Simulation summary

The recoil ejection of Br from the surface of rearranged form of bare monoclinic HfO2(001), then modified (O replaced by 2 Br: 0.9 per nm²) (kick along the outward normal to the Br atom, which has 1 Br-Hf bond to the surface and is outermost, 1.06 nm² cell at 0 K) was studied in HSE06 on r2SCAN geometries (remark: not checked against measurements), where its unrelaxed removal energy of neutral Br (all atoms fixed) equals 4.93 eV.